Relaxed structures from a DFT study of an Al vacancy near the interface of pseudomorphic Al0.5Ga0.5N on GaN(0001)

They can include metastable forms and reference structures, such as a clean host or a free molecule. Learned potentials proposed many of the starting structures, and made any amorphous part.

A periodic cell (Al39Ga120N160, charge +3), relaxed in r2SCAN:
319
Lattice="12.7344 0 0 0 11.0283 0 0 0 25.6158" pbc="T T T"
N 6.069 7.726 0.268
N 9.56 1.843 0.672
N 3.172 1.883 0.664
N 6.37 1.869 0.722
N 12.733 1.857 0.716
N 1.588 4.621 0.669
N 4.792 4.629 0.684
N 7.964 4.592 0.665
N 11.147 4.616 0.711
N 0.008 7.375 0.666
N 3.151 7.396 0.715
N 9.571 7.387 0.708
N 1.586 10.139 0.716
N 11.144 10.117 0.676
N 4.73 10.195 0.696
N 7.996 10.162 0.75
Ga 11.147 0.922 1.347
Ga 9.589 3.652 1.341
Ga 4.732 6.458 1.269
Ga 1.585 0.953 1.362
Ga 4.751 0.995 1.367
Ga 7.985 0.974 1.377
Ga 3.143 3.698 1.359
Ga 6.402 3.694 1.378
Ga 12.733 3.69 1.353
Ga 8.22 6.3 1.401
Ga 1.552 6.433 1.369
Ga 11.187 6.448 1.352
Ga 9.577 9.217 1.379
Ga 12.726 9.21 1.352
Ga 3.17 9.261 1.393
Ga 6.365 9.387 1.353
N 4.801 6.473 3.202
N 1.6 0.945 3.301
N 7.961 0.948 3.311
N 11.145 0.937 3.295
N 4.774 0.95 3.302
N 0.007 3.698 3.296
N 3.19 3.707 3.288
N 6.371 3.702 3.299
N 9.553 3.695 3.289
N 1.597 6.453 3.296
N 7.963 6.453 3.27
N 11.151 6.454 3.295
N 0.004 9.209 3.296
N 3.186 9.217 3.31
N 6.367 9.216 3.264
N 9.559 9.213 3.312
Ga 0.001 1.859 3.948
Ga 4.782 4.628 3.928
Ga 11.15 4.613 3.948
Ga 3.192 7.375 3.931
Ga 6.37 7.384 3.921
Ga 3.183 1.865 3.96
Ga 6.368 1.858 3.96
Ga 9.562 1.857 3.958
Ga 1.591 4.614 3.956
Ga 7.966 4.596 3.962
Ga 0.006 7.378 3.958
Ga 9.575 7.386 3.96
Ga 1.585 10.137 3.957
Ga 4.773 10.142 3.955
Ga 7.971 10.136 3.951
Ga 11.153 10.134 3.958
N 0.003 1.855 5.891
N 3.187 1.859 5.896
N 6.368 1.859 5.896
N 9.554 1.855 5.897
N 1.596 4.612 5.892
N 4.779 4.623 5.869
N 7.963 4.614 5.89
N 11.146 4.611 5.89
N 0.005 7.369 5.895
N 3.195 7.366 5.871
N 6.372 7.369 5.86
N 9.553 7.366 5.891
N 1.596 10.127 5.895
N 4.781 10.127 5.889
N 7.959 10.125 5.888
N 11.147 10.125 5.897
Ga 1.594 0.937 6.544
Ga 4.777 0.938 6.544
Ga 7.961 0.936 6.543
Ga 11.147 0.936 6.543
Ga 0.003 3.691 6.542
Ga 3.189 3.698 6.538
Ga 6.366 3.696 6.539
Ga 9.557 3.692 6.543
Ga 1.6 6.45 6.536
Ga 11.148 6.446 6.543
Ga 4.782 6.453 6.536
Ga 7.96 6.452 6.537
Ga 0.004 9.207 6.545
Ga 3.187 9.205 6.536
Ga 6.37 9.205 6.536
Ga 9.553 9.208 6.542
N 1.594 0.93 8.49
N 4.777 0.928 8.487
N 7.958 0.929 8.488
N 11.144 0.93 8.486
N 0.003 3.687 8.488
N 3.189 3.69 8.482
N 6.366 3.689 8.484
N 9.55 3.688 8.486
N 1.597 6.445 8.481
N 4.779 6.445 8.481
N 7.957 6.445 8.48
N 11.144 6.444 8.488
N 0.003 9.201 8.488
N 3.186 9.198 8.483
N 6.368 9.198 8.48
N 9.55 9.2 8.487
Ga 0.001 1.848 9.129
Ga 6.367 1.849 9.129
Ga 9.553 1.848 9.126
Ga 3.186 1.851 9.127
Ga 1.596 4.607 9.126
Ga 4.776 4.607 9.131
Ga 7.96 4.607 9.127
Ga 11.143 4.604 9.129
Ga 0.005 7.362 9.126
Ga 3.186 7.362 9.13
Ga 6.369 7.363 9.129
Ga 9.55 7.361 9.128
Ga 1.594 10.118 9.129
Ga 4.778 10.118 9.127
Ga 7.957 10.117 9.128
Ga 11.145 10.12 9.126
N 3.186 1.846 11.078
N 6.364 1.843 11.082
N 9.552 1.843 11.075
N 12.732 1.84 11.082
N 1.596 4.601 11.079
N 4.773 4.601 11.085
N 7.958 4.602 11.079
N 11.14 4.597 11.08
N 0.004 7.356 11.077
N 3.184 7.354 11.084
N 6.367 7.356 11.079
N 9.546 7.354 11.081
N 1.592 10.111 11.083
N 4.777 10.112 11.079
N 7.953 10.111 11.081
N 11.144 10.114 11.075
Ga 1.593 0.923 11.708
Ga 4.773 0.921 11.718
Ga 7.96 0.923 11.707
Ga 11.14 0.921 11.718
Ga 0.001 3.68 11.706
Ga 3.183 3.68 11.723
Ga 6.366 3.681 11.714
Ga 9.548 3.678 11.717
Ga 1.592 6.437 11.723
Ga 4.777 6.438 11.717
Ga 7.955 6.437 11.724
Ga 11.143 6.437 11.706
Ga 3.185 9.193 11.714
Ga 6.365 9.19 11.725
Ga 9.551 9.195 11.706
Ga 12.732 9.193 11.717
N 1.622 0.935 13.662
N 4.743 0.897 13.686
N 7.988 0.934 13.66
N 11.109 0.899 13.684
N 0.03 3.692 13.66
N 3.155 3.657 13.696
N 6.393 3.693 13.673
N 9.518 3.655 13.683
N 1.564 6.416 13.695
N 4.805 6.449 13.677
N 7.923 6.415 13.695
N 11.172 6.449 13.659
N 3.213 9.202 13.673
N 6.334 9.165 13.696
N 9.581 9.208 13.659
N 12.701 9.171 13.684
Al 3.183 1.832 14.259
Ga 6.367 1.831 14.271
Al 9.549 1.834 14.26
Ga 12.732 1.836 14.269
Al 1.588 4.591 14.258
Ga 4.775 4.597 14.287
Al 7.96 4.591 14.259
Ga 11.141 4.593 14.267
Ga 3.187 7.349 14.288
Al 6.363 7.347 14.279
Ga 9.553 7.353 14.268
Al 12.731 7.352 14.257
Ga 1.588 10.108 14.27
Al 4.774 10.107 14.262
Ga 7.961 10.108 14.269
Al 11.14 10.108 14.26
N 0.024 1.848 16.234
N 3.148 1.806 16.163
N 6.395 1.84 16.238
N 9.514 1.808 16.161
N 1.552 4.567 16.16
N 7.928 4.565 16.158
N 11.168 4.605 16.231
N 6.324 7.321 16.197
N 12.696 7.328 16.157
N 9.58 7.366 16.231
N 1.616 10.119 16.237
N 4.74 10.085 16.164
N 7.987 10.118 16.234
N 11.105 10.083 16.161
N 4.802 4.611 16.274
N 3.217 7.359 16.277
Al 1.586 0.913 16.786
Ga 4.766 0.906 16.797
Al 7.964 0.908 16.793
Ga 11.13 0.906 16.793
Ga 3.159 3.654 16.778
Al 6.381 3.66 16.778
Ga 9.546 3.658 16.791
Al 12.728 3.668 16.787
Ga 1.566 6.417 16.778
Al 4.779 6.428 16.836
Ga 7.966 6.414 16.781
Al 11.142 6.426 16.785
Al 3.183 9.2 16.785
Ga 6.361 9.191 16.787
Al 9.551 9.186 16.793
Ga 12.719 9.18 16.79
N 1.614 0.93 18.69
N 7.994 0.915 18.702
N 0.026 3.685 18.689
N 6.416 3.663 18.681
N 7.947 6.394 18.744
N 11.173 6.438 18.684
N 3.212 9.224 18.696
N 9.575 9.202 18.698
N 4.74 0.884 18.775
N 11.105 0.888 18.762
N 3.13 3.628 18.755
N 9.52 3.638 18.757
N 1.536 6.399 18.754
N 4.807 6.438 18.843
N 6.337 9.173 18.76
N 12.693 9.161 18.762
Ga 4.781 4.486 19.249
Al 3.166 1.806 19.315
Ga 6.383 1.81 19.32
Al 9.546 1.82 19.325
Ga 12.726 1.834 19.315
Al 1.57 4.575 19.31
Al 7.967 4.575 19.314
Ga 11.141 4.587 19.317
Ga 9.568 7.345 19.323
Al 12.706 7.341 19.314
Ga 3.105 7.392 19.255
Al 6.446 7.373 19.279
Ga 1.574 10.116 19.315
Al 4.778 10.095 19.333
Ga 7.966 10.1 19.34
Al 11.128 10.098 19.321
N 3.144 1.8 21.22
N 9.503 1.789 21.225
N 7.919 4.546 21.2
N 1.553 4.565 21.217
Al 4.776 6.412 21.192
N 6.368 7.314 21.197
N 12.697 7.321 21.215
N 11.094 10.076 21.223
N 0.022 1.848 21.288
N 6.396 1.834 21.296
N 4.801 4.571 21.274
N 11.165 4.599 21.288
N 3.198 7.368 21.284
N 9.586 7.362 21.277
N 1.615 10.118 21.29
N 4.752 10.058 21.256
N 7.952 10.083 21.341
Al 1.578 0.915 21.838
Ga 4.768 0.904 21.837
Ga 11.127 0.9 21.849
Ga 3.158 3.654 21.815
Al 6.389 3.66 21.824
Ga 9.536 3.65 21.849
Al 12.724 3.667 21.847
Ga 1.565 6.414 21.819
Al 11.136 6.421 21.849
Al 3.175 9.193 21.835
Ga 12.71 9.176 21.837
Al 7.957 0.89 21.857
Ga 7.974 6.391 21.903
Ga 6.341 9.104 21.883
Al 9.549 9.166 21.858
N 1.61 0.953 23.742
N 0.043 3.702 23.749
N 6.426 3.667 23.735
N 11.202 6.442 23.745
N 3.193 9.246 23.748
N 4.736 0.906 23.815
N 7.988 0.889 23.764
N 11.112 0.882 23.817
N 9.528 3.604 23.815
N 3.144 3.656 23.796
N 8.066 6.314 23.771
N 1.56 6.416 23.798
N 9.583 9.194 23.764
N 12.693 9.166 23.811
N 6.271 9.069 23.992
Ga 9.53 7.317 24.347
Al 3.147 1.814 24.388
Ga 6.403 1.787 24.394
Al 9.559 1.813 24.388
Ga 12.715 1.855 24.381
Al 1.575 4.596 24.397
Al 7.995 4.606 24.363
Ga 11.135 4.593 24.364
Al 12.685 7.356 24.386
Ga 8.023 10.089 24.442
Al 11.133 10.101 24.394
Ga 1.524 10.165 24.388
Al 4.685 10.172 24.442
Ga 4.808 4.245 24.457
Ga 2.895 7.549 24.476
N 5.915 7.839 24.626

A periodic cell (Al39Ga120N160, charge +2, net moment 1 μB), relaxed in r2SCAN:
319
Lattice="12.7344 0 0 0 11.0283 0 0 0 25.6158" pbc="T T T"
N 6.267 7.573 0.44
N 3.175 1.879 0.673
N 6.366 1.869 0.727
N 9.552 1.857 0.68
N 12.733 1.859 0.721
N 1.588 4.619 0.676
N 4.784 4.642 0.698
N 7.949 4.616 0.655
N 11.143 4.616 0.708
N 0.002 7.371 0.675
N 3.158 7.395 0.738
N 9.566 7.392 0.697
N 1.586 10.138 0.725
N 11.145 10.126 0.68
N 4.737 10.175 0.713
N 7.978 10.153 0.759
Ga 7.966 6.473 1.201
Ga 11.137 0.932 1.347
Ga 9.552 3.696 1.331
Ga 4.774 6.498 1.29
Ga 11.141 6.452 1.343
Ga 1.585 0.953 1.364
Ga 4.757 0.978 1.368
Ga 7.979 0.965 1.373
Ga 3.15 3.703 1.362
Ga 6.405 3.705 1.368
Ga 12.725 3.696 1.352
Ga 1.554 6.436 1.37
Ga 9.57 9.213 1.366
Ga 12.721 9.207 1.351
Ga 3.172 9.256 1.401
Ga 6.354 9.322 1.364
N 4.783 6.473 3.233
N 7.923 6.479 3.19
N 1.593 0.947 3.306
N 11.137 0.942 3.297
N 4.768 0.954 3.308
N 7.955 0.952 3.312
N -0.001 3.701 3.298
N 3.181 3.708 3.293
N 6.361 3.707 3.295
N 9.542 3.705 3.283
N 1.586 6.455 3.303
N 11.137 6.457 3.291
N 3.178 9.22 3.322
N 6.356 9.225 3.289
N 9.551 9.218 3.306
N 12.73 9.212 3.299
Ga 9.55 1.87 3.945
Ga 12.727 1.862 3.943
Ga 4.775 4.633 3.926
Ga 7.956 4.643 3.908
Ga 11.137 4.619 3.935
Ga 3.182 7.375 3.934
Ga 6.366 7.384 3.922
Ga 9.532 7.373 3.907
Ga 12.722 7.377 3.948
Ga 7.962 10.139 3.943
Ga 11.14 10.135 3.949
Ga 3.178 1.868 3.956
Ga 6.365 1.868 3.952
Ga 1.583 4.617 3.952
Ga 1.578 10.137 3.955
Ga 4.769 10.145 3.958
N 3.181 1.861 5.898
N 6.363 1.863 5.895
N 9.547 1.86 5.892
N 12.731 1.857 5.892
N 1.589 4.614 5.894
N 4.772 4.623 5.873
N 7.955 4.625 5.862
N 11.14 4.614 5.884
N 3.185 7.369 5.88
N 6.362 7.373 5.869
N 9.539 7.366 5.864
N 12.73 7.371 5.893
N 1.588 10.129 5.899
N 4.773 10.132 5.897
N 7.954 10.129 5.889
N 11.139 10.128 5.895
Ga 1.587 0.94 6.539
Ga 4.773 0.942 6.54
Ga 7.957 0.94 6.533
Ga 11.139 0.939 6.533
Ga 3.184 3.7 6.533
Ga 6.366 3.704 6.522
Ga 9.544 3.7 6.522
Ga 12.728 3.694 6.534
Ga 1.589 6.452 6.531
Ga 4.774 6.455 6.531
Ga 7.954 6.454 6.524
Ga 11.133 6.451 6.523
Ga 3.18 9.207 6.534
Ga 6.365 9.208 6.53
Ga 9.546 9.203 6.524
Ga 12.729 9.208 6.537
N 1.59 0.931 8.49
N 4.773 0.931 8.488
N 7.955 0.93 8.485
N 11.14 0.931 8.482
N 3.184 3.69 8.483
N 6.365 3.692 8.477
N 9.545 3.691 8.475
N 12.732 3.688 8.486
N 1.591 6.446 8.482
N 4.774 6.446 8.482
N 7.954 6.446 8.475
N 11.137 6.446 8.478
N 3.182 9.2 8.486
N 6.364 9.2 8.48
N 9.547 9.199 8.478
N 12.733 9.202 8.486
Ga 12.73 1.848 9.123
Ga 3.183 1.852 9.123
Ga 6.365 1.852 9.12
Ga 9.549 1.852 9.115
Ga 1.592 4.608 9.121
Ga 4.774 4.607 9.124
Ga 7.957 4.609 9.118
Ga 11.137 4.606 9.117
Ga 3.181 7.362 9.125
Ga 6.366 7.364 9.121
Ga 9.546 7.362 9.119
Ga 12.732 7.362 9.118
Ga 1.589 10.119 9.124
Ga 4.775 10.119 9.122
Ga 7.955 10.118 9.119
Ga 11.139 10.12 9.116
N 3.185 1.845 11.077
N 6.364 1.843 11.078
N 9.551 1.843 11.069
N 12.731 1.84 11.079
N 1.595 4.601 11.076
N 4.773 4.599 11.082
N 7.958 4.601 11.074
N 11.138 4.597 11.074
N 0.002 7.355 11.073
N 3.182 7.353 11.083
N 6.367 7.356 11.076
N 9.545 7.353 11.077
N 1.591 10.11 11.082
N 4.777 10.112 11.077
N 7.954 10.11 11.077
N 11.143 10.113 11.07
Ga 1.592 0.923 11.705
Ga 4.774 0.921 11.714
Ga 7.96 0.923 11.701
Ga 11.139 0.92 11.712
Ga -0.001 3.68 11.701
Ga 3.183 3.679 11.719
Ga 6.367 3.681 11.709
Ga 9.548 3.677 11.712
Ga 1.59 6.436 11.718
Ga 4.777 6.437 11.712
Ga 7.955 6.436 11.719
Ga 11.142 6.436 11.701
Ga 3.185 9.192 11.71
Ga 6.365 9.19 11.719
Ga 9.551 9.194 11.701
Ga 12.73 9.192 11.713
N 1.624 0.933 13.661
N 4.746 0.894 13.684
N 7.99 0.932 13.657
N 11.111 0.897 13.681
N 0.032 3.69 13.657
N 3.157 3.655 13.694
N 6.396 3.69 13.67
N 9.52 3.652 13.68
N 1.566 6.413 13.692
N 4.808 6.447 13.673
N 7.926 6.412 13.691
N 11.175 6.447 13.656
N 3.216 9.2 13.67
N 6.337 9.163 13.692
N 9.583 9.205 13.656
N 12.703 9.169 13.682
Ga 0 1.834 14.268
Al 3.186 1.829 14.259
Ga 6.37 1.829 14.27
Al 9.551 1.832 14.258
Al 1.591 4.589 14.257
Ga 4.778 4.595 14.285
Al 7.963 4.588 14.258
Ga 11.144 4.591 14.266
Al -0.001 7.349 14.255
Ga 3.19 7.346 14.286
Al 6.366 7.345 14.276
Ga 9.555 7.351 14.267
Ga 1.591 10.105 14.269
Al 4.778 10.104 14.261
Ga 7.963 10.105 14.268
Al 11.143 10.105 14.258
N 0.03 1.844 16.233
N 3.154 1.802 16.162
N 6.4 1.836 16.237
N 9.518 1.804 16.158
N 1.558 4.563 16.158
N 7.932 4.561 16.156
N 11.174 4.601 16.229
N 6.33 7.317 16.191
N 12.702 7.324 16.155
N 9.586 7.362 16.23
N 1.622 10.115 16.236
N 4.746 10.081 16.162
N 7.992 10.114 16.232
N 11.11 10.079 16.159
N 4.807 4.607 16.27
N 3.223 7.356 16.272
Al 1.593 0.91 16.789
Ga 4.772 0.901 16.801
Al 7.969 0.903 16.796
Ga 11.136 0.902 16.795
Al 0 3.664 16.789
Ga 3.166 3.65 16.782
Al 6.386 3.656 16.78
Ga 9.551 3.654 16.793
Ga 1.573 6.413 16.781
Al 4.786 6.424 16.835
Ga 7.97 6.411 16.784
Al 11.148 6.422 16.786
Al 3.19 9.195 16.789
Ga 6.366 9.186 16.791
Al 9.556 9.182 16.795
Ga 12.725 9.176 16.793
N 1.623 0.924 18.691
N 8 0.908 18.702
N 0.036 3.681 18.689
N 6.421 3.657 18.681
N 7.954 6.389 18.745
N 11.184 6.433 18.683
N 3.222 9.217 18.698
N 9.582 9.198 18.697
N 4.748 0.875 18.776
N 11.113 0.883 18.761
N 3.14 3.623 18.756
N 9.527 3.631 18.756
N 1.548 6.394 18.754
N 4.817 6.433 18.827
N 6.345 9.165 18.76
N 12.703 9.155 18.761
Ga 0.001 1.829 19.322
Al 3.176 1.799 19.323
Ga 6.39 1.804 19.328
Al 9.551 1.813 19.33
Ga 4.789 4.488 19.257
Al 1.58 4.571 19.317
Al 7.974 4.569 19.318
Ga 11.149 4.581 19.323
Ga 9.578 7.341 19.327
Al 12.719 7.335 19.319
Ga 3.122 7.383 19.265
Al 6.451 7.366 19.29
Ga 1.585 10.11 19.322
Al 4.79 10.086 19.346
Al 11.137 10.092 19.326
Ga 7.971 10.091 19.351
N 3.156 1.791 21.225
N 9.509 1.778 21.226
N 7.927 4.535 21.198
N 1.565 4.56 21.221
Al 4.79 6.405 21.232
N 6.38 7.304 21.206
N 12.714 7.315 21.216
N 11.107 10.071 21.222
N 0.032 1.843 21.29
N 6.403 1.823 21.299
N 4.81 4.565 21.276
N 11.175 4.591 21.288
N 3.213 7.362 21.287
N 9.603 7.357 21.273
N 4.769 10.044 21.265
N 1.627 10.112 21.292
N 7.96 10.071 21.344
Al 1.589 0.908 21.849
Ga 3.168 3.644 21.83
Al 6.397 3.65 21.832
Ga 1.581 6.41 21.838
Ga 12.721 9.169 21.849
Ga 4.778 0.889 21.857
Al 7.965 0.878 21.87
Ga 11.135 0.894 21.858
Ga 9.544 3.641 21.858
Al 0 3.663 21.855
Ga 7.994 6.38 21.912
Al 11.152 6.416 21.855
Ga 6.354 9.085 21.933
Al 3.188 9.188 21.851
Al 9.561 9.161 21.866
N 1.619 0.946 23.748
N 6.429 3.658 23.736
N 11.236 6.436 23.743
N 4.744 0.883 23.827
N 7.992 0.869 23.772
N 11.121 0.878 23.82
N 3.158 3.647 23.804
N 9.54 3.587 23.814
N 0.057 3.698 23.752
N 8.121 6.289 23.765
N 1.6 6.416 23.81
N 3.202 9.242 23.753
N 9.601 9.193 23.761
N 12.706 9.162 23.816
N 6.279 9.038 24.037
Al 3.162 1.8 24.399
Ga 6.407 1.774 24.402
Al 9.561 1.8 24.4
Ga 12.724 1.851 24.389
Al 1.589 4.593 24.406
Al 8.006 4.591 24.37
Ga 11.142 4.589 24.37
Ga 9.564 7.317 24.352
Al 12.715 7.352 24.399
Al 11.142 10.097 24.4
Ga 1.542 10.153 24.398
Ga 4.819 4.25 24.478
Ga 2.973 7.535 24.493
Ga 8.011 10.047 24.451
Al 4.719 10.129 24.46
N 5.911 7.763 24.676

A periodic cell (Al39Ga120N160, charge +2, net moment 1 μB), relaxed in r2SCAN:
319
Lattice="12.7344 0 0 0 11.0283 0 0 0 25.6158" pbc="T T T"
N 6.571 6.999 0.303
N 0.016 1.835 0.718
N 3.18 1.837 0.67
N 6.379 1.824 0.714
N 9.58 1.821 0.674
N 8.004 4.524 0.702
N 1.603 4.593 0.667
N 4.792 4.572 0.695
N 11.167 4.592 0.73
N 0.036 7.351 0.67
N 3.225 7.351 0.672
N 1.611 10.104 0.712
N 4.772 10.107 0.66
N 7.999 10.105 0.71
N 11.161 10.104 0.677
N 9.629 7.362 0.756
Ga 4.762 0.943 1.336
Ga 7.997 0.944 1.349
Ga 11.164 0.905 1.345
Ga 3.167 3.661 1.342
Ga 1.603 6.417 1.335
Ga 4.773 6.399 1.273
Ga 0.013 9.186 1.34
Ga 3.196 9.198 1.345
Ga 1.601 0.915 1.353
Ga 9.603 3.632 1.363
Ga 0.023 3.668 1.355
Ga 6.396 3.651 1.363
Ga 8.128 6.34 1.351
Ga 11.215 6.424 1.372
Ga 9.593 9.201 1.375
Ga 6.38 9.423 1.364
N 4.825 6.442 3.212
N 1.612 0.916 3.298
N 4.789 0.912 3.284
N 7.977 0.916 3.295
N 11.161 0.913 3.296
N 0.025 3.673 3.3
N 3.204 3.676 3.283
N 6.387 3.67 3.296
N 9.576 3.666 3.305
N 1.623 6.43 3.278
N 7.987 6.424 3.268
N 11.177 6.427 3.311
N 0.018 9.184 3.291
N 3.203 9.184 3.283
N 6.386 9.179 3.255
N 9.575 9.19 3.311
Ga 0.018 1.834 3.943
Ga 3.198 1.836 3.942
Ga 6.382 1.829 3.942
Ga 1.611 4.593 3.942
Ga 4.797 4.595 3.919
Ga 7.983 4.58 3.944
Ga 3.214 7.348 3.917
Ga 6.399 7.341 3.918
Ga 0.032 7.352 3.947
Ga 9.585 7.351 3.944
Ga 1.606 10.106 3.938
Ga 4.778 10.108 3.941
Ga 7.993 10.111 3.946
Ga 9.574 1.829 3.952
Ga 11.169 4.587 3.951
Ga 11.171 10.109 3.951
N 0.015 1.835 5.89
N 3.199 1.838 5.886
N 6.38 1.836 5.885
N 9.564 1.833 5.895
N 1.608 4.594 5.886
N 4.791 4.601 5.866
N 7.974 4.594 5.884
N 11.159 4.591 5.895
N 3.208 7.346 5.864
N 9.566 7.348 5.886
N 0.021 7.35 5.891
N 6.385 7.351 5.86
N 1.609 10.106 5.885
N 4.793 10.105 5.878
N 7.97 10.105 5.884
N 11.159 10.107 5.895
Ga 1.606 0.917 6.533
Ga 4.788 0.918 6.531
Ga 7.97 0.918 6.536
Ga 11.158 0.917 6.538
Ga 0.016 3.673 6.536
Ga 3.2 3.678 6.526
Ga 6.378 3.676 6.527
Ga 9.566 3.673 6.535
Ga 1.613 6.431 6.528
Ga 4.793 6.433 6.526
Ga 7.974 6.431 6.529
Ga 11.161 6.43 6.535
Ga 0.017 9.188 6.535
Ga 3.198 9.184 6.526
Ga 6.381 9.185 6.529
Ga 9.566 9.187 6.534
N 1.6 0.918 8.483
N 4.783 0.917 8.478
N 7.964 0.918 8.484
N 11.15 0.919 8.484
N 0.009 3.676 8.485
N 3.194 3.677 8.475
N 6.373 3.676 8.477
N 9.557 3.676 8.482
N 1.604 6.434 8.476
N 4.785 6.434 8.474
N 7.965 6.434 8.475
N 11.15 6.434 8.484
N 0.009 9.19 8.482
N 3.192 9.187 8.476
N 6.374 9.187 8.474
N 9.557 9.19 8.482
Ga 0.006 1.837 9.125
Ga 3.192 1.84 9.119
Ga 6.372 1.838 9.122
Ga 9.558 1.838 9.122
Ga 1.602 4.596 9.12
Ga 4.782 4.595 9.122
Ga 7.966 4.596 9.12
Ga 11.149 4.594 9.124
Ga 0.01 7.352 9.12
Ga 3.192 7.351 9.122
Ga 6.375 7.352 9.121
Ga 9.556 7.351 9.123
Ga 1.599 10.108 9.122
Ga 4.783 10.108 9.119
Ga 7.963 10.107 9.123
Ga 11.151 10.109 9.122
N 3.187 1.842 11.071
N 6.365 1.84 11.076
N 9.552 1.841 11.073
N 12.732 1.838 11.079
N 1.595 4.598 11.072
N 4.774 4.597 11.076
N 7.96 4.598 11.072
N 11.14 4.595 11.078
N 0.003 7.354 11.072
N 3.183 7.352 11.077
N 6.369 7.355 11.072
N 9.547 7.352 11.077
N 1.591 10.108 11.077
N 4.778 10.111 11.071
N 7.955 10.109 11.077
N 11.144 10.111 11.073
Ga 1.593 0.922 11.705
Ga 4.773 0.92 11.715
Ga 7.959 0.922 11.707
Ga 11.139 0.919 11.717
Ga 0 3.679 11.706
Ga 3.182 3.678 11.717
Ga 6.368 3.68 11.708
Ga 9.547 3.677 11.718
Ga 1.59 6.434 11.718
Ga 4.777 6.436 11.709
Ga 7.956 6.434 11.719
Ga 11.143 6.435 11.706
Ga 3.185 9.192 11.707
Ga 6.365 9.19 11.719
Ga 9.551 9.192 11.707
Ga 12.732 9.19 11.716
N 1.616 0.941 13.658
N 4.738 0.905 13.682
N 7.984 0.941 13.661
N 11.103 0.905 13.684
N 0.023 3.699 13.661
N 3.147 3.663 13.686
N 6.391 3.7 13.663
N 9.511 3.663 13.685
N 1.554 6.42 13.687
N 7.919 6.419 13.687
N 4.8 6.455 13.665
N 11.165 6.455 13.66
N 3.209 9.211 13.662
N 6.33 9.175 13.686
N 9.575 9.211 13.66
N 12.695 9.175 13.683
Al 3.176 1.841 14.259
Ga 6.362 1.843 14.273
Al 9.543 1.843 14.264
Ga 12.727 1.842 14.271
Al 1.583 4.598 14.261
Ga 4.77 4.6 14.278
Al 7.952 4.6 14.265
Ga 11.134 4.601 14.275
Ga 3.178 7.356 14.276
Al 6.36 7.356 14.267
Ga 9.543 7.357 14.275
Al 12.724 7.356 14.262
Ga 1.584 10.114 14.27
Al 4.769 10.114 14.261
Ga 7.954 10.114 14.274
Al 11.134 10.113 14.263
N 3.138 1.823 16.159
N 9.505 1.828 16.163
N 0.015 1.86 16.234
N 6.386 1.863 16.237
N 1.544 4.58 16.161
N 4.794 4.619 16.25
N 7.913 4.584 16.167
N 11.156 4.619 16.241
N 6.32 7.338 16.171
N 12.682 7.338 16.163
N 3.2 7.372 16.246
N 9.563 7.374 16.239
N 1.606 10.132 16.233
N 4.731 10.097 16.16
N 7.978 10.132 16.238
N 11.094 10.094 16.162
Al 1.58 0.927 16.789
Ga 4.756 0.922 16.794
Al 7.952 0.928 16.795
Ga 11.12 0.919 16.797
Ga 3.159 3.674 16.79
Al 6.364 3.683 16.798
Ga 9.528 3.679 16.805
Al 12.72 3.682 16.792
Ga 1.562 6.432 16.79
Al 4.767 6.443 16.802
Ga 7.939 6.434 16.803
Al 11.126 6.442 16.8
Al 3.173 9.203 16.785
Ga 6.348 9.196 16.797
Al 9.541 9.196 16.8
Ga 12.711 9.192 16.796
N 1.607 0.945 18.689
N 7.979 0.948 18.693
N 0.011 3.702 18.692
N 6.392 3.704 18.707
N 4.79 6.462 18.728
N 11.145 6.462 18.706
N 3.197 9.222 18.687
N 9.568 9.208 18.702
N 4.728 0.911 18.758
N 11.091 0.906 18.764
N 3.13 3.661 18.762
N 9.494 3.671 18.777
N 1.528 6.42 18.762
N 7.903 6.425 18.778
N 6.32 9.183 18.763
N 12.682 9.178 18.764
Al 3.16 1.834 19.317
Ga 6.361 1.841 19.326
Al 9.529 1.845 19.326
Ga 12.721 1.847 19.32
Al 1.561 4.595 19.316
Ga 4.763 4.582 19.291
Al 7.938 4.611 19.346
Ga 11.13 4.606 19.328
Ga 3.143 7.377 19.281
Al 6.357 7.377 19.319
Ga 9.528 7.362 19.347
Al 12.697 7.36 19.324
Ga 1.574 10.123 19.318
Al 4.755 10.118 19.319
Ga 7.954 10.125 19.329
Al 11.117 10.113 19.326
N 3.127 1.822 21.214
N 9.5 1.835 21.223
N 1.53 4.578 21.215
N 12.658 7.338 21.224
N 6.291 7.353 21.249
N 4.71 10.1 21.204
N 11.085 10.091 21.225
N 0.013 1.861 21.289
N 6.381 1.867 21.298
N 4.78 4.611 21.304
N 7.897 4.612 21.267
N 11.153 4.624 21.299
N 3.168 7.378 21.289
N 9.52 7.365 21.346
N 1.6 10.13 21.288
N 7.983 10.141 21.283
Al 4.73 6.441 21.608
Al 1.574 0.924 21.846
Ga 11.117 0.92 21.848
Ga 3.133 3.662 21.835
Ga 1.532 6.424 21.833
Al 3.171 9.213 21.837
Ga 4.746 0.916 21.851
Al 7.953 0.93 21.858
Al 6.358 3.679 21.857
Ga 9.529 3.681 21.854
Al 12.712 3.679 21.852
Al 11.108 6.44 21.866
Ga 7.87 6.462 21.906
Ga 6.337 9.23 21.905
Al 9.529 9.206 21.865
Ga 12.703 9.194 21.85
N 1.612 0.936 23.747
N 3.217 9.201 23.739
N 4.705 0.927 23.816
N 11.106 0.906 23.813
N 8.01 0.985 23.755
N 0.021 3.7 23.753
N 3.113 3.65 23.801
N 6.384 3.711 23.761
N 9.513 3.677 23.822
N 1.519 6.408 23.799
N 11.142 6.46 23.769
N 9.581 9.222 23.768
N 12.69 9.173 23.817
N 6.333 9.364 23.773
N 7.824 6.446 24.016
Al 3.154 1.823 24.388
Ga 6.361 1.803 24.372
Al 9.559 1.843 24.389
Ga 12.73 1.842 24.382
Ga 4.742 4.489 24.39
Al 7.954 4.507 24.447
Al 1.564 4.592 24.389
Ga 11.146 4.603 24.397
Ga 3.081 7.392 24.367
Ga 9.588 7.416 24.448
Al 12.703 7.363 24.392
Ga 1.578 10.118 24.378
Al 4.789 10.113 24.361
Ga 7.939 10.125 24.352
Al 11.138 10.122 24.394
N 6.602 6.863 24.637
